Within PBEsol ΔSCF on r2SCAN+rVV10 geometries, a surface Al atom (bonded to 3 O, and to P of the adsorbate; 0.3 Å above the adsorbate-free surface's top heavy atom) beside intact adsorbed PH3 on clean α-Al2O3(0001) (coverage 0.73 × 10¹⁴ cm⁻²) (remark: its lab check passed, but had no case like this) is found to have an Al 2p3/2 binding energy shift relative to the substrate peak of -0.11 eV.